DFT results

We ran hybrid DFT (HSE06) on NaMn2FeO6 [Pmc21, orthorhombic] and found that its computed smallest direct gap is 2.72 eV.